Computed values

Compound  System  Theory  Remark  Thermodynamic charge transition level ε(+5/+4) referenced to the In0.5Ga0.5As valence band maximum [eV]  Thermodynamic charge transition level ε(+5/+3) referenced to the In0.5Ga0.5As valence band maximum [eV]  Thermodynamic charge transition level ε(+4/+3) referenced to the In0.5Ga0.5As valence band maximum [eV]  Thermodynamic charge transition level ε(+3/+1) referenced to the In0.5Ga0.5As valence band maximum [eV]  Thermodynamic charge transition level ε(+2/+1) referenced to the In0.5Ga0.5As valence band maximum [eV]
V_As–2H complex near the Al2O3/As-terminated In0.5Ga0.5As(001) interface  1.1 Å inside the In0.5Ga0.5As from interface 1, where its top As-terminated (001) surface meets Al2O3  DFT (r2SCAN)  one site in one model; one charge is only metastable; the passivant doesn't stay bonded at the defect; its depth differs with its charge; the same calculation in HSE06 missed its lab check  -0.05  -0.62  -1.19  -0.68  -1.52